lone W adatom on an Ta-doped W(110) surface (1/4 of top-layer sites substituted)
functional: r2SCAN+rVV10
remark: this method missed its lab check on metal adatoms; the added element's arrangement is assumed
atomic adsorption energy with respect to the isolated atom (negative means binding): -6.952 eV

rutile SnO2 in P4_2/mnm, V_O, most favourable atomic arrangement for each defect charge
functional: HSE
remark: not checked against measurements
lowest principal value of the defect elastic dipole, q = +2, Fermi energy at the valence-band maximum (expansion positive): -8.4 eV
intermediate principal component of the defect elastic dipole in charge state +2, Fermi energy at the valence-band maximum, positive for a defect that expands the host: 6.5 eV
largest eigenvalue of the defect force-dipole tensor at charge +2, with the Fermi level at the valence band edge (positive when the defect expands the lattice): 10.2 eV

am-InGaZnO4, O atom (bonded to 1 Ga and 2 Zn; 3.97 Å from the defect) at an O vacancy (charge +2; the missing O was bonded to 1 Ga and 3 Zn; nearest metals Zn at 2.1 Å, Zn at 2.1 Å, Ga at 2.1 Å, Zn at 2.3 Å and Ga at 3.1 Å)
functional: r²SCAN
remark: not checked against measurements; a learned potential made the glass; without the cell's charged background, about 0.2 eV higher per unit of positive charge; with the core hole its sign may differ
initial-state O 1s core-level shift (CLS) from the mean O binding energy in the defect-free film: -0.51 eV
initial-state chemical shift of the O 1s XPS binding energy from the same atom's defect-free value: 0.07 eV

Al_Zn-H complex near the a-Al2O3/a-InGaZn4O7 interface, within non-crystalline InGaZn4O7, 6.7 Å from interface no. 1
functional: r²SCAN
remark: one site in one model; not checked against measurements
E_bind of H (isolated-atom reference, positive = stable against loss of the atom), EF at the amorphous InGaZn4O7 VBM: 4.21 eV
dissociation energy for release of a free H atom, EF at midgap of a-InGaZn4O7: 3.55 eV
binding energy of H relative to a free H atom (positive if bound), Fermi level at the CBM of amorphous InGaZn4O7: 2.89 eV

gas-phase formation of NbClF4 and BCl2F from NbF5 and BCl3 via ligand exchange
functional: ωB97X-D3(BJ)
entropy of reaction at 298 K and 1 bar: 16.8 J/(mol K)
ΣZPE(products) − ΣZPE(reactants): 1.7 kJ/mol

Co_W defect in a free-standing 2H-WSe2 monolayer
functional: r2SCAN+rVV10 + SOC
remark: such values missed their lab check
(-1/-2) charge transition level above the VBM: 1.70 eV
(-1/-2) charge transition level below the CBM: -0.29 eV
(-1/-2) transition level referenced to vacuum: -3.39 eV

dissociative attachment process e + B2Cl4 → BCl2 + BCl2⁻ in the gas phase, parent molecule: diboron tetrachloride
functional: PBE0-D3(BJ)//ωB97X-D3(BJ)
remark: not checked against measurements
thermochemical threshold at 0 K: 3.01 eV

the reaction CHCC* → CCC* + H* on Mo(111)
functional: harmonic transition-state theory on optB88-vdW//rev-vdW-DF2
remark: the same calculation in rev-vdW-DF2 missed its lab check on barriers
log₁₀ of the forward rate constant kf (s⁻¹) at 200 °C: -0.1
log₁₀ of the forward rate constant kf (s⁻¹) at 300 °C: 2.2
log₁₀ of the forward rate constant kf (s⁻¹) at 400 °C: 3.7
log10 of the reverse rate coefficient in s⁻¹ per surface site at 300 °C, for unit coverages of the reacting species: 6.0

molybdenite (MoS2) in P6_3/mmc, Na_Mo, atoms exchanged with reservoirs of the pure elements
functional: HSE
remark: a lower state may be missing; a hybrid suits this metal reservoir poorly; not checked against measurements
formation energy E_f of the defect with charge -2 for a Fermi level at the top of the valence band: 7.23 eV

surface decomposition of Al(CH3)I* to Al(CH3)* + I* on the Al termination of Al3Ta(110)
functional: r2SCAN+rVV10//rev-vdW-DF2
remark: the same calculation in rev-vdW-DF2 missed its lab check; the saddle has no imaginary mode on a rigid slab; the top lies below the separated reactants or products
activation energy from the adsorbed reactant: 0.30 eV

electron-induced dipolar dissociation of gaseous CH2NH2 into H⁻ and NH2CH⁺, parent molecule: aminomethyl radical
functional: r2SCAN-D4//ωB97X-D3(BJ)
remark: not checked against measurements
thermochemical threshold at 0 K: 10.60 eV

α-cristobalite SiO2(101) with 4.9 single silanols per nm², C atom (in C13H17HfO4; bonded to 3 C and Hf) of the adsorbed product of the step O-Hf(MeCp)2(OMe)* + O3 → O-Hf(MeCp)(OMe)(MeCpO3)* (earlier: Hf(MeCp)2Me(OMe) binds at O-H and loses Me as CH4), coverage 0.61 per nm²
functional: HSE06 ΔSCF on r2SCAN+rVV10 geometries
remark: not checked against measurements; the product may have lower forms
core-level C 1s binding-energy shift (relative to C bonded to 3 C and Hf in gaseous Hf(MeCp)2Me(OMe)): 0.59 eV

amorphous Al2O3 with 7.2×10¹⁴ OH/cm², reaction O-H* + MoO2Cl2 → O-MoO2Cl* + HCl at a full inhibitor layer of hexanethiol (bound by HexSH + OH* → C6H13S* + H2O; 4.5 per nm²), less one molecule per cell,, 1.11 nm² surface unit cell, gas-phase pressure of 10 Pa
functional: transition-state theory on r2SCAN+rVV10
remark: not checked against measurements; from a constrained structure, not a true saddle; one patch of a glass that a learned potential made; the slab has a lower form; with estimated vibrations
lg(A/s⁻¹) for the forward reaction of the adsorbed reactant, T = 400 °C: 12.4
log10 of the first-order rate constant for reaction of the adsorbed species, in s⁻¹, at 400 °C: 5.4

SiC in F-43m, aluminum on a silicon site at an antiphase domain boundary lying on (110), with an in-plane translation away from the ideal structure, q = -1
functional: r²SCAN
remark: not checked against measurements; the reference site may not be converged
ΔE_seg (site adjacent to the fault plane, nearest position, negative = segregation favored): 0.645 eV
E_seg at the most stable site near the fault, negative for binding: -0.045 eV

Au in Fm-3m, exchange of a solute W atom with a neighboring Au vacancy, 2.92 Å hop along (0, 0.5, 0.5) in fractional coordinates
functional: PBEsol + a wind-force scattering model
remark: the same calculation in r2SCAN missed its lab check; the functionals differ widely; not relaxed in its magnetic state; may depend on the cell's size
electron-wind parameter K = ρZ_wind for I ∥ jump vector, counted negative when the wind drives the atom along the electron flow: -734 uOhm cm

substitutional Cu impurity at a lattice site 1.8 Å beneath the (100) surface of Ir
functional: RPBE on rescaled rev-vdW-DF2 geometries
remark: the same calculation in rev-vdW-DF2 missed its lab check on pure metals; the real surface reconstructs, unlike this one
substitutional energy of Cu at the Ir site (μ_Cu and μ_Ir from the pure solids): 0.53 eV
E_seg (vs. equivalent site 3.8 Å deep, negative when this site is preferred): 0.07 eV

AlN(0001), with NH2 on three in four of the top Al atoms and NH3 on the rest, carrying the product of N-H* + MoO2Cl2 → N-MoO2Cl* + HCl, reaction MoO2Cl* + H2 → MoHO2* + HCl, 1.00 nm² cell, gas at 10 Pa
functional: transition-state theory on r2SCAN+rVV10
remark: not checked against measurements; the adsorbed by-product has given its proton to another atom; the polar slab has an unscreened field; the precursor's own reaction is doubtful; the reference surface relaxed to a lower form
log10 of the net rate per site in s⁻¹ at 150 °C, ignoring competing reactions: -16.3
log10 of the net rate per site in s⁻¹ at 250 °C, ignoring competing reactions: -12.4
log10 of the net rate per site in s⁻¹ at 350 °C, ignoring competing reactions: -10.0
log10 of the net rate per site in s⁻¹ at 450 °C, ignoring competing reactions: -8.4

H-adatom-decorated Ta_Mo in isolated 1L 2H-MoTe2
functional: dielectric-dependent range-separated hybrid r2SCAN
remark: a charge is only barely stable
favored charge state with the Fermi energy at the gap centre: 0.00 e
most positive thermodynamically stable charge: 1 e
lowest stable charge state: -1 e

gas-phase reaction PdCp(allyl) + H2 → PdCpH + propene
functional: transition-state theory on r2SCAN-D4//PBE0-D3(BJ)
remark: not checked against measurements; the saddle lies below the separated products; oxidative addition wasn't searched
log10(k′/s⁻¹), with k′ the pseudo-first-order rate constant at 100 Pa co-reactant and 200 °C: -8.5
log10(k′/s⁻¹), with k′ the pseudo-first-order rate constant at 100 Pa co-reactant and 300 °C: -6.3
log10(k′/s⁻¹), with k′ the pseudo-first-order rate constant at 100 Pa co-reactant and 400 °C: -4.7

diamond cubic Si in Fd-3m, interstitial vanadium (V, which isn't a vacancy), charge +1, spin 2, about D2d symmetry, nucleus: V with 10 Si at 2.47 to 2.75 Å, part of the defect and with the most spin
functional: DD-PBE0 on HSE06 geometries
remark: transition-metal guests' couplings missed their lab check; the ground state is unsure; the orbital term is left out, and may be large
A_iso(⁵¹V): -47.1 MHz
axial anisotropy (A∥ − A_iso)/2 of the ⁵¹V hyperfine tensor: -9.60 MHz

V_O–2H complex near the interface of a-Al2O3 on a-InGa3Zn2O8, within non-crystalline Al2O3, 5.2 Å from interface no. 1
functional: HISS
remark: one site in one model; a metastable level in HSE06; the passivant doesn't stay bonded at the defect; the same calculation in HSE06 missed its lab check
(+3/+2) charge transition level above the a-InGa3Zn2O8 VBM: 0.75 eV

Si-Ge bond breaking by F⁻(aq) in SiGe modeled as a SiF3-GeH3 cluster, associative pathway, 3 additional explicit waters, etchant concentration 1 mol/L
functional: ωB97M-V/SMD//B3LYP-D4
remark: this method missed its lab check; ωB97M-V's barriers for Ge and SiGe are far above those from measured etch rates
activation free energy at 25 °C (largest rise from the reactants or any earlier minimum): 51.3 kJ/mol
log10 of the Eyring rate constant per bond (s⁻¹) at 25 °C and 1 M etchant: 3.8

amorphous HfO2 with 6.7×10¹⁴ OH/cm², reaction [C5H7O2]* + Ru(tmm)(CO)3 → [C5H7O2]Ru(tmm)(CO)2* + CO (Ru(tmm)(CO)3 = tricarbonyl(trimethylenemethane)ruthenium) at a full inhibitor layer of acetylacetone (enol) (bound by Hacac + OH* → C5H7O2* + H2O; 3.3 per nm²), less one molecule per cell,, 1.19 nm² surface unit cell, gas-phase pressure of 10 Pa
functional: transition-state theory on ωB97M-V//r2SCAN+rVV10
remark: not checked against measurements; one patch of a glass that a learned potential made; with estimated vibrations
kB T² d ln k_des/dT for the gaseous product at 250 °C: 0.12 eV
log10(k_des/s⁻¹) of the gaseous product at 250 °C: 12.7

gas-phase reaction Al(N(CH3)2)(C2H5)2 → Al(N(CH3)2)(C2H5)(CH2) + CH3
functional: a collision-limit estimate on ωB97M-V//PBE0-D3(BJ) with Lindemann falloff
remark: not checked against measurements
log10 of the upper limit to the rate constant in s⁻¹ at 300 °C in 100 Pa of N2: -12.5

Gd-doped wurtzite GaN with Gd on 16.7% of cation sites, +1% biaxially strained (0001) film, disorder represented by a single Ga40Gd8N48 SQS, concerted polarization flip through the flat-layered hexagonal structure
functional: HSE06 on r2SCAN+rVV10 geometries
remark: 4f levels left out
calculated VBM–CBM gap (at the transition state): 2.66 eV

Ni2Si in Pnma, unsupported Ø 0.48 nm nanowire with [001] axial orientation, made, 12 atoms per unit cell, composition Ni8Si4
functional: r²SCAN
remark: not checked against measurements; magnetic here, unlike the bulk, perhaps spuriously
excess energy with respect to bulk at 0 K: 1.309 eV atom⁻¹
energy relative to bulk, normalised to the nominal surface area (T = 0 K): 2.37 J/m²

gaseous MnMe(CO)2⁺, sextet, cation of: dicarbonyl(methyl)manganese
functional: ωB97X-D3(BJ)
ZPVE: 1.316 eV

the reaction SiH3N(CH3)2* → SiH2N(CH3)2* + H* on Co/Si-terminated CoSi(100)
functional: harmonic transition-state theory on optB88-vdW//rev-vdW-DF2
remark: the same calculation in rev-vdW-DF2 missed its lab check on barriers; it probably has a faster way to split
log₁₀ of the forward rate constant kf (s⁻¹) at 200 °C: 12.6
log₁₀ of the forward rate constant kf (s⁻¹) at 300 °C: 12.7
log₁₀ of the forward rate constant kf (s⁻¹) at 400 °C: 12.8
log10 of the reverse rate coefficient in s⁻¹ per surface site at 300 °C, for unit coverages of the reacting species: 11.9
log10 of the probability of reaction per surface impingement from the gas at 300 °C: 0.0

the first transition state in the aqueous cleavage of the Si-O bond of SiH2(OH)-OSiH3 (a cluster model of hydrogen silsesquioxane) by HF, 3 further explicit waters, etchant at 1 mol/L, associative path; at this point: Si-F forms and 2 H transfers
functional: B3LYP-D4/C-PCM
Si–O(leaving group) distance: 1.733 Å
magnitude of the imaginary vibrational frequency: 473 cm^-1
forming Si–F bond distance: 1.904 Å
bond angle between the attacking and departing groups: 180 degrees

tetragonal Mo5Si3
functional: RPBE + Boltzmann transport
remark: the same calculation in r2SCAN missed its lab check; the mean free path is too short for Boltzmann transport to be reliable
phonon-limited electrical resistivity along a at 295 K: 45.1 uOhm cm
c-axis phonon-limited resistivity at 295 K: 54.4 uOhm cm
ρph,avg at 295 K (average over directions): 47.8 uOhm cm

the gas-phase dissociative ionization e⁻ + SeF2 → SeF + F⁺ + 2 e⁻
functional: ωB97M-V//ωB97X-D3(BJ)
remark: not checked against measurements
thermochemical threshold at 0 K: 20.97 eV

clean RuAl(110) surface, surface Ru atom (bonded to 6 Al and 4 Ru, and to N of the adsorbate; 0.1 Å above the adsorbate-free surface's top heavy atom; one of 2 alike) beside intact adsorbed benzotriazole, adsorbed at an areal density of 1.00/nm²
functional: r2SCAN+rVV10
shortest Ru–Al bond length: 2.55 Å
largest bond length d(Ru–Al): 2.69 Å
shortest Ru–Ru bond: 2.93 Å
maximum Ru–Ru bond length: 3.07 Å
interatomic distance of the Ru-N bond (substrate to adsorbate): 2.13 Å